Computed values

Calculations on Pb3C2Ge [Cmc21] (at 4 GPa) with DFT-PBEsol yield a volume of 20.6 Å³ per atom.